Simulation summary

Task: estimate the transition-state theory on rev-vdW-DF2//r2SCAN+rVV10 (no better than guessing on published processes) result for the initial uptake of tricarbonyl(1,3-cyclohexadiene)ruthenium with no inhibitor on clean ruthenium (0001) versus OH-terminated amorphous SiO2 (4.1 OH/nm²) (P_prec = 10 Pa) (remark: this method missed its lab check on sticking probabilities; first steps on ideal surfaces, not a film's selectivity; one patch of a glass that a learned potential made; the limits are for a further step that takes 1 s or no time; the slab has a lower form; this approach missed its lab check on selectivity; uptake on Ru(0001) may be too high; uptake on SiO2 may be too low).
Answer: lower limit of the common logarithm of the Ru(0001)-to-SiO2 uptake-rate ratio at 150 °C 5.1, lower limit of the common logarithm of the Ru(0001)-to-SiO2 uptake-rate ratio at 250 °C 5.2, lower limit of the common logarithm of the Ru(0001)-to-SiO2 uptake-rate ratio at 350 °C 5.3, upper limit of the log10 uptake-rate ratio Ru(0001)/SiO2 at 150 °C 14.5, upper limit of the log10 uptake-rate ratio Ru(0001)/SiO2 at 250 °C 14.6 and upper limit of the log10 uptake-rate ratio Ru(0001)/SiO2 at 350 °C 12.9